DFT (PBEsol) predicts that the Pt-Pd-Cu compound Pt2PdCu3 (P4/mmm) has a density of states within about 0.2 eV of the Fermi level of 0.995 states/eV per atom, a shear modulus (Hill average) of 61.62 GPa, a Young's modulus (Hill average) of 168.5 GPa, an elastic constant C11 of 303.7 GPa, an elastic constant C12 of 154.0 GPa and an elastic constant C13 of 195.5 GPa. r2SCAN meta-GGA predicts that Y2In (P63/mmc) (+2.4% uniaxial strain along [1-100], other dimensions held) has a density of states within about 0.2 eV of the Fermi level of 1.251 states/eV per atom, an energy relative to the unstrained cell of 4.177 meV/atom and a uniaxial stress, positive in tension of 1.979 GPa. optB88-vdW+SOC gives Zr2CoIr3In2 (C222) (+3% biaxial strain in the (010) plane) a density of states within about 0.2 eV of the Fermi level of 0.483 states/eV per atom, a largest spin moment on one atom of 0.846 μB and a largest orbital moment on one atom, in size of 0.016 μB. rSCAN gives Mg3Y2Hf (P4/mmm) a density of states within about 0.2 eV of the Fermi level of 0.918 states/eV per atom. MS2 predicts that the Zr-Ru-Zn-In compound ZrRuZnIn (F-43m) has a density of states within about 0.2 eV of the Fermi level of 0.843 states/eV per atom and a mean Fermi velocity of 3.116 10⁵ m/s. r2SCAN meta-GGA gives the Pd-Au-Zn compound PdAuZn (I4mm) (+0.75% equibiaxial strain in (001)) a density of states within about 0.2 eV of the Fermi level of 0.299 states/eV per atom, a mean Fermi velocity of 8.807 10⁵ m/s, an energy relative to the unstrained cell of 0.143 meV/atom and a mean in-plane stress, positive in tension of -0.247 GPa. r2SCAN+SOC predicts that the Mo-Pd compound MoPd2 (Immm) has a density of states within about 0.2 eV of the Fermi level of 0.650 states/eV per atom and a mean Fermi velocity of 4.745 10⁵ m/s. HSE12s gives MnZnSi (I4/mmm) a density of states within about 0.2 eV of the Fermi level of 0.430 states/eV per atom, a spin polarisation near the Fermi level of -16.71 % and a largest spin moment on one atom of 4.461 μB. r2SCAN meta-GGA predicts that Sc4PAs3 (Cmmm) (uniaxial strain ∥ [010]: -1.5%) has a density of states within about 0.2 eV of the Fermi level of 0.109 states/eV per atom, an energy relative to the unstrained cell of 2.972 meV/atom and a uniaxial stress, positive in tension of -3.224 GPa. DFT-LDA gives the Sr-Mg-Ag-Al compound SrMgAgAl2 (Imm2) a density of states within about 0.2 eV of the Fermi level of 0.517 states/eV per atom. r2SCAN meta-GGA gives NbW2C2N (Amm2) a density of states within about 0.2 eV of the Fermi level of 0.118 states/eV per atom, a shear modulus (Hill average) of 263.9 GPa, a Young's modulus (Hill average) of 640.8 GPa, a Poisson's ratio (Hill average) of 0.214, a longitudinal speed of sound in a polycrystal of 7.461 km/s and a transverse speed of sound in a polycrystal of 4.501 km/s. HSE03+SOC gives the Ta-Ti-Zn-Ga compound TaTiZnGa (I-4m2) (cell parameters taken from ZrTiZnGa) a density of states within about 0.2 eV of the Fermi level of 0.552 states/eV per atom and a mean Fermi velocity of 4.481 10⁵ m/s. DFT-LDA gives the Ta-Rh compound TaRh2 (Cmcm) a density of states within about 0.2 eV of the Fermi level of 0.668 states/eV per atom. N12-SX gives B2 CoGa (Pm-3m) (+2% biaxial strain in the (111) plane) a density of states within about 0.2 eV of the Fermi level of 0.258 states/eV per atom, a mean Fermi velocity of 4.747 10⁵ m/s, an energy relative to the unstrained cell of 10.31 meV/atom and a mean in-plane stress, positive in tension of 7.468 GPa. AM05 predicts that C2GeSi7 (R3m) has a density of states within about 0.2 eV of the Fermi level of 0.131 states/eV per atom. r2SCAN+SOC gives the Ca-Lu-Zn compound CaLuZn (I4mm) a density of states within about 0.2 eV of the Fermi level of 0.706 states/eV per atom and a mean Fermi velocity of 3.750 10⁵ m/s.